Calculations on the gas-phase reaction HfCl4(AsH3)⁻ → HfCl3(AsH3)⁻ + Cl with ωB97M-V//ωB97X-D3(BJ) (remark: not checked against measurements; a ground state's spin is unsure) yield a dissociation energy at 0 K of 5.19 eV.
With ωB97M-V//ωB97X-D3(BJ), we obtain for SnOF⁺ → F⁺ + SnO in the gas phase (remark: not checked against measurements; unsure, as CCSD(T) disagrees; a ground state's spin is unsure) a dissociation energy at 0 K of 10.32 eV.
Calculations on the unimolecular decomposition of isolated TeO2F2⁺ to F and a rearranged TeO2F⁺ ion with ωB97M-V//ωB97X-D3(BJ) (remark: not checked against measurements; unsure, as CCSD(T) disagrees) yield a dissociation energy at 0 K of 1.13 eV.
Calculations on TiF2(OH)2⁺ → F⁺ + TiF(OH)2 in the gas phase with ωB97M-V//ωB97X-D3(BJ) (remark: not checked against measurements) yield a dissociation energy at 0 K of 11.62 eV.
With ωB97M-V//ωB97X-D3(BJ), we obtain for the gas-phase dissociation CoCl2(NHMe2)⁺ → CoCl2 + HNMe2⁺ (remark: not checked against measurements) a dissociation energy at 0 K of 0.36 eV.
Calculations on HNC⁺ formation from gaseous HNCO⁺ by neutral loss of O (parent molecule: isocyanic acid) with ωB97M-V//ωB97X-D3(BJ) (remark: not checked against measurements) yield a dissociation energy at 0 K of 6.44 eV.
With ωB97M-V//ωB97X-D3(BJ), we obtain for the gas-phase dissociation GeCl3(Me-amd)⁺ → GeCl2(Me-amd) + Cl⁺ (Me-amd: N,N'-dimethylacetamidinato) (remark: not checked against measurements) a dissociation energy at 0 K of 8.42 eV.
With ωB97M-V//ωB97X-D3(BJ), we obtain for the gas-phase dissociation HfCl2(NEtMe)⁻ → HfCl(NEtMe) + Cl⁻ (remark: not checked against measurements; the spin-orbit correction may lower a closed shell slightly too much) a dissociation energy at 0 K of 2.39 eV.
With ωB97M-V//ωB97X-D3(BJ), we obtain for the gas-phase dissociation GeCl3(acac)⁻ → GeCl2(acac)⁻ (rearranged) + Cl (acac: acetylacetonato) (remark: not checked against measurements) a dissociation energy at 0 K of 1.50 eV.
Calculations on the gas-phase dissociation SeH(iPr)⁺ → SeH⁺ + iPr with ωB97M-V//ωB97X-D3(BJ) (remark: not checked against measurements) yield a dissociation energy at 0 K of 3.69 eV.
Calculations on the gas-phase dissociation PFBr2⁻ → PBr2 + F⁻ with ωB97M-V//ωB97X-D3(BJ) (remark: not checked against measurements) yield a dissociation energy at 0 K of 3.04 eV.
Calculations on the gas-phase dissociation BCl2(dmp)⁺ → BCl2⁺ + dmp (dmp: 3-dimethylaminopropyl) with ωB97M-V//ωB97X-D3(BJ) (remark: not checked against measurements) yield a dissociation energy at 0 K of 3.92 eV.
With ωB97M-V//ωB97X-D3(BJ), we obtain for the gas-phase dissociation Fe(CO)4(SMe2)⁺ → Fe(CO)4⁺ + Me2S (remark: not checked against measurements; far from the other functionals; the double hybrid and the other functionals disagree; a ground state's spin is unsure) a dissociation energy at 0 K of 1.56 eV.
Calculations on the gas-phase dissociation SiCpF2⁺ (rearranged) → SiCpF + F⁺ with ωB97M-V//ωB97X-D3(BJ) (remark: not checked against measurements) yield a dissociation energy at 0 K of 15.02 eV.
Calculations on the gas-phase dissociation VOBr2⁺ → VBr2⁺ + O with ωB97M-V//ωB97X-D3(BJ) (remark: not checked against measurements; unsure, as CCSD(T) disagrees) yield a dissociation energy at 0 K of 4.59 eV.
Calculations on CrCl⁺ → Cl⁺ + Cr (gas phase) with ωB97M-V//ωB97X-D3(BJ) (remark: not checked against measurements) yield a dissociation energy at 0 K of 8.71 eV.
With ωB97M-V//ωB97X-D3(BJ), we obtain for the gas-phase dissociation Al(iPr)Cl2⁺ → Al(iPr)Cl⁺ + Cl (remark: not checked against measurements) a dissociation energy at 0 K of 2.78 eV.
With ωB97M-V//ωB97X-D3(BJ), we obtain for the gas-phase dissociation Ga(OSiH3)⁺ → Ga + SiH3O⁺ (rearranged) (remark: not checked against measurements) a dissociation energy at 0 K of 1.41 eV.
Calculations on removal of a neutral NiPr2 fragment from SiH3(NiPr2)⁺ in vacuum to leave SiH3⁺ with ωB97M-V//ωB97X-D3(BJ) (remark: not checked against measurements) yield a dissociation energy at 0 K of 4.09 eV.
Calculations on CFCCF⁺ formation from gaseous C3F3⁺ by neutral loss of F (parent molecule: trifluoropropargyl radical) with ωB97M-V//ωB97X-D3(BJ) (remark: not checked against measurements) yield a dissociation energy at 0 K of 5.59 eV.
With ωB97M-V//ωB97X-D3(BJ), we obtain for the gas-phase dissociation CoH(chd)⁺ (rearranged) → CoH + chd⁺ (chd: 1,3-cyclohexadiene) (remark: not checked against measurements; spin-contaminated) a dissociation energy at 0 K of 2.74 eV.
With ωB97M-V//ωB97X-D3(BJ), we obtain for AsF⁺ formation from gaseous AsHF⁺ by neutral loss of H (remark: not checked against measurements) a dissociation energy at 0 K of 2.84 eV.
With ωB97M-V//ωB97X-D3(BJ), we obtain for the gas-phase dissociation Ni(CO)3⁺ → Ni(CO)2 + CO⁺ (remark: not checked against measurements; unsure, as CCSD(T) disagrees; the double hybrid and the other functionals disagree) a dissociation energy at 0 K of 7.93 eV.
Calculations on the gas-phase dissociation Ir(acac)(CO)2⁺ → Ir(CO)2⁺ + acac (acac: acetylacetonato) with ωB97M-V//ωB97X-D3(BJ) (remark: not checked against measurements; a ground state's spin is unsure) yield a dissociation energy at 0 K of 4.94 eV.
With ωB97M-V//ωB97X-D3(BJ), we obtain for the gas-phase dissociation MoCpH(CO)2⁺ → MoH(CO)2⁺ + Cp (remark: not checked against measurements; a ground state's spin is unsure) a dissociation energy at 0 K of 4.58 eV.
Calculations on the gas-phase dissociation Si(OMe)3(OEt)⁺ → Si(OMe)2(OEt)⁺ + OCH3 with ωB97M-V//ωB97X-D3(BJ) (remark: not checked against measurements) yield a dissociation energy at 0 K of 1.75 eV.
Calculations on the gas-phase dissociation InEt2(hmds)⁻ → InEt(hmds)⁻ + C2H5 (hmds: bis(trimethylsilyl)amido) with ωB97M-V//ωB97X-D3(BJ) (remark: not checked against measurements) yield a dissociation energy at 0 K of 1.25 eV.
Calculations on the gas-phase dissociation SiEt(OMe)2⁻ → SiEt(OMe) + OCH3⁻ with ωB97M-V//ωB97X-D3(BJ) (remark: not checked against measurements) yield a dissociation energy at 0 K of 2.98 eV.
With ωB97M-V//ωB97X-D3(BJ), we obtain for the gas-phase dissociation Rh(NH2)(chd)⁻ → Rh(chd)⁻ + NH2 (chd: 1,3-cyclohexadiene) (remark: not checked against measurements) a dissociation energy at 0 K of 3.48 eV.
With ωB97M-V//ωB97X-D3(BJ), we obtain for the gas-phase dissociation MoCpCl(CO)⁻ → MoCp(CO)⁻ + Cl (remark: not checked against measurements; a ground state's spin is unsure) a dissociation energy at 0 K of 5.23 eV.
With ωB97M-V//ωB97X-D3(BJ), we obtain for the gas-phase dissociation BMe(NEtMe)⁻ → BMe + NEtMe⁻ (remark: not checked against measurements; more diffuse functions might bind the anion more; the ion is at best metastable) a dissociation energy at 0 K of 3.36 eV.
Calculations on the gas-phase dissociation AsO2H⁻ → AsO2⁻ + H with ωB97M-V//ωB97X-D3(BJ) (remark: not checked against measurements) yield a dissociation energy at 0 K of 0.97 eV.